## reaction Ni(CH3N(CH3)CH2C(CH3)O)(dmap)* → Ni(dmap)* + CH3N(CH3)CH2C(CH3)O* on Al-terminated NiAl(100), dmap: 1-dimethylamino-2-propoxide
harmonic transition-state theory on RPBE//rev-vdW-DF2 results
remark: close to its periodic image, so may depend on the cell's size; an earlier saddle may be higher
200 °C forward rate constant, log10(k/s⁻¹): 7.2
300 °C forward rate constant, log10(k/s⁻¹): 8.2
400 °C forward rate constant, log10(k/s⁻¹): 9.0

## reaction Rh(Me-amd)(CO)2* → Rh(CO)2* + Me-amd* on Rh(111) precovered with 10.2 H per nm², 1.57 nm² cell, Me-amd: N,N'-dimethylacetamidinate
harmonic transition-state theory on optB88-vdW//rev-vdW-DF2 results
remark: the same calculation in rev-vdW-DF2 missed its lab check on clean surfaces' barriers; a ligand is bound by another atom than usual; the barrier may be far too high, as the path may not begin at the reactant's lowest pose; DFT didn't follow the whole path; may be too fast, as any rise to the separated fragments isn't counted
200 °C forward rate constant, log10(k/s⁻¹): 8.9
300 °C forward rate constant, log10(k/s⁻¹): 9.5
400 °C forward rate constant, log10(k/s⁻¹): 9.9

## cyclo[C(CHCH$_{3}$)CHCHCHCH]* + * → cyclo[C(CCH$_{3}$)CHCHCHCH]* + H* on CoSi$_{2}$(110) (Co/Si-terminated)
harmonic transition-state theory on RPBE//rev-vdW-DF2 results
200 °C forward rate constant, log10(k/s⁻¹): 3.1
300 °C forward rate constant, log10(k/s⁻¹): 5.0
400 °C forward rate constant, log10(k/s⁻¹): 6.4
log10 of the reaction probability per incident gas molecule at 300 °C: -10.8

## the reaction Ru(CH2CHCHCH2)(PhEt)* → Ru(CH2CHCHCH2)* + PhEt* on Ru(0001) precovered with 1.3 PhEt per nm², 1.59 nm² cell, PhEt: ethylbenzene
harmonic transition-state theory on optB88-vdW//rev-vdW-DF2 results
remark: the same calculation in rev-vdW-DF2 missed its lab check on clean surfaces' barriers; an adsorbate's ring lies on the surface, and has nearly left its metal; an earlier saddle may be higher; may be too fast, as any rise to the separated fragments isn't counted
200 °C forward rate constant, log10(k/s⁻¹): 12.3
300 °C forward rate constant, log10(k/s⁻¹): 12.4
400 °C forward rate constant, log10(k/s⁻¹): 12.5

## reaction Zr(Cp)* → Zr* + (Cp)* on Al-terminated D023-ZrAl3(110)
harmonic transition-state theory on optB88-vdW//rev-vdW-DF2 results
remark: the same calculation in rev-vdW-DF2 missed its lab check on barriers
200 °C forward rate constant, log10(k/s⁻¹): -13.4
300 °C forward rate constant, log10(k/s⁻¹): -8.8
400 °C forward rate constant, log10(k/s⁻¹): -5.6
log₁₀(k_−1/s⁻¹), reverse step, per site with θ = 1 for each reacting adsorbate, T = 300 °C: 8.1

## reaction CO$_{2}$* → CO* + O* on Mo(321) precovered with 9.0 CO per nm², 1.11 nm² cell
harmonic transition-state theory on rev-vdW-DF2 results
remark: this method missed its lab check on clean surfaces' barriers; the layer rearranges into a higher form than its reference, and a lower one may exist; the layer has a lower arrangement that the search missed; the barrier may be far too high, as the path may not begin at the reactant's lowest pose; the search may have missed a lower arrangement of the layer
200 °C forward rate constant, log10(k/s⁻¹): 6.6
300 °C forward rate constant, log10(k/s⁻¹): 7.9
400 °C forward rate constant, log10(k/s⁻¹): 8.8

## reaction Mo(C6H6)* → Mo(cyclo[CCHCHCHCHCH])* + H* on Mo/Si-terminated tetragonal MoSi2(110)
harmonic transition-state theory on r2SCAN+rVV10//rev-vdW-DF2 results
remark: the same calculation in rev-vdW-DF2 missed its lab check on barriers
200 °C forward rate constant, log10(k/s⁻¹): 2.0
300 °C forward rate constant, log10(k/s⁻¹): 3.8
400 °C forward rate constant, log10(k/s⁻¹): 5.0
log₁₀(k_−1/s⁻¹), reverse step, per site with θ = 1 for each reacting adsorbate, T = 300 °C: 7.9

## surface reaction Al(N(CH$_{3}$)$_{2}$)3Cl(ads) → Al(N(CH$_{3}$)$_{2}$)2Cl(ads) + N(CH$_{3}$)$_{2}$(ads) on aluminum-terminated Ni$_{2}$Al$_{3}$(10$\bar{1}$1)
harmonic transition-state theory on optB88-vdW//rev-vdW-DF2 results
remark: the same calculation in rev-vdW-DF2 missed its lab check on barriers
200 °C forward rate constant, log10(k/s⁻¹): 7.5
300 °C forward rate constant, log10(k/s⁻¹): 8.5
400 °C forward rate constant, log10(k/s⁻¹): 9.3
log₁₀(k_−1/s⁻¹), reverse step, per site with θ = 1 for each reacting adsorbate, T = 300 °C: -1.1

## reaction Ir(C2H4)2(acac)* → Ir(C2H4)(acac)* + C2H4* on Ir(111) precovered with 7.4 Si per nm², 1.61 nm² cell, acac: acetylacetonate
harmonic transition-state theory on r2SCAN+rVV10//rev-vdW-DF2 results
remark: the same calculation in rev-vdW-DF2 missed its lab check on clean surfaces' barriers; the surface itself rearranges; may be too fast, as any rise to the separated fragments isn't counted
200 °C forward rate constant, log10(k/s⁻¹): 2.0
300 °C forward rate constant, log10(k/s⁻¹): 4.0
400 °C forward rate constant, log10(k/s⁻¹): 5.4
log10 of the reaction probability per incident gas molecule at 300 °C: 0.0

## the reaction TaCl5* → TaCl4* + Cl* on Al-terminated Al3Ta(110) precovered with 17.2 H per nm², 1.4 nm² cell
harmonic transition-state theory on r2SCAN+rVV10//rev-vdW-DF2 results
remark: the same calculation in rev-vdW-DF2 missed its lab check on clean surfaces' barriers; the surface itself rearranges; it may split as it lands; the search may have missed a lower arrangement of the layer; may include a further rebuilding of the surface; may be too fast, as any rise to the separated fragments isn't counted
200 °C forward rate constant, log10(k/s⁻¹): 10.9
300 °C forward rate constant, log10(k/s⁻¹): 11.0
400 °C forward rate constant, log10(k/s⁻¹): 11.2

## the reaction AlH2* → AlH* + H* on Al/Cu-terminated θ-CuAl2(101)
harmonic transition-state theory on optB88-vdW//rev-vdW-DF2 results
remark: the same calculation in rev-vdW-DF2 missed its lab check on barriers
200 °C forward rate constant, log10(k/s⁻¹): 9.3
300 °C forward rate constant, log10(k/s⁻¹): 10.0
400 °C forward rate constant, log10(k/s⁻¹): 10.4
log₁₀(k_−1/s⁻¹), reverse step, per site with θ = 1 for each reacting adsorbate, T = 300 °C: 9.5

## C$_{2}$H$_{6}$* → C$_{2}$H$_{5}$* + H* on the Sc/Si-terminated ScSi(010) surface (lattice constants c < a < b)
harmonic transition-state theory on r2SCAN+rVV10//rev-vdW-DF2 results
remark: the same calculation in rev-vdW-DF2 missed its lab check on barriers
200 °C forward rate constant, log10(k/s⁻¹): 1.0
300 °C forward rate constant, log10(k/s⁻¹): 2.8
400 °C forward rate constant, log10(k/s⁻¹): 4.1
log₁₀(k_−1/s⁻¹), reverse step, per site with θ = 1 for each reacting adsorbate, T = 300 °C: 1.9
log10 of the reaction probability per incident gas molecule at 300 °C: -8.5

## reaction Ti(N(CH3)2)3(Cp)* → Ti(cyclo[CCHCHCHCH])(N(CH3)2)3* + H* on Si-terminated C54-TiSi2(111)
harmonic transition-state theory on r2SCAN+rVV10//rev-vdW-DF2 results
remark: the same calculation in rev-vdW-DF2 missed its lab check on barriers
200 °C forward rate constant, log10(k/s⁻¹): 2.2
300 °C forward rate constant, log10(k/s⁻¹): 4.0
400 °C forward rate constant, log10(k/s⁻¹): 5.3
log10 of the reaction probability per incident gas molecule at 300 °C: -5.2